| Compound | Symmetry | System | Method | Result |
|---|---|---|---|---|
| Lu2Te3 | Fddd | start: r²SCAN, carriers: electrons | G0W0 from r²SCAN, with spin-orbit coupling where it matters, averaged at 300 K, over all directions | average electron effective mass me* from G0W0 0.32 m_0 |
| ordered Sc0.25Al0.75N | Amm2, No. 38 | start: r²SCAN, carriers: electrons | G0W0 from r²SCAN, with spin-orbit coupling where it matters, averaged at 300 K, over all directions | average electron effective mass me* from G0W0 0.61 m_0 |
| CuLa3SiS7 | P6_3, No. 173 | start: r²SCAN, carriers: both | G0W0 from r²SCAN, with spin-orbit coupling where it matters, averaged at 300 K, over all directions | average electron effective mass me* from G0W0 0.54 m_0; avg. mh* at the G0W0 level 2.96 m_0 |
| Al3SiCN3 | Pm, No. 6 | start: r²SCAN, carriers: electrons | G0W0 from r²SCAN, with spin-orbit coupling where it matters, averaged at 300 K, over all directions | average electron effective mass me* from G0W0 0.41 m_0 |
| ZnGeO3 | Pnma, No. 62 | start: r²SCAN, carriers: electrons | G0W0 from r²SCAN, with spin-orbit coupling where it matters, averaged at 300 K, over all directions | average electron effective mass me* from G0W0 0.26 m_0 |
| MgCd3Te4 | P-43m | start: r²SCAN, carriers: electrons | G0W0 from r²SCAN, with spin-orbit coupling where it matters, averaged at 300 K | average electron effective mass me* from G0W0 0.14 m_0 |
| N-phase NbNaO3 | - | start: r²SCAN, carriers: electrons | G0W0 from r²SCAN, with spin-orbit coupling where it matters, averaged at 300 K | average electron effective mass me* from G0W0 1.42 m_0 |
| orthorhombic BaGeO3 | - | start: r²SCAN, carriers: electrons | G0W0 from r²SCAN, with spin-orbit coupling where it matters, averaged at 300 K, over all directions | average electron effective mass me* from G0W0 0.38 m_0 |